Calculated properties

* 2H-AlN, Zr(Al)–Sc(Al) complex, charge 0, spin 1/2, about C1 symmetry, nucleus: N with 2 Al at 1.83 to 1.84 Å, 1 Zr at 2.04 Å and 1 Sc at 2.06 Å, 2.04 Å from the atom with the most spin: r²SCAN on HSE06 geometries (remark: in a test radical the isotropic part was over 25% off the all-electron value) isotropic ¹⁴N hyperfine coupling a 1.06 MHz, axial ¹⁴N hyperfine coupling b (A∥ = a + 2b) 1.94 MHz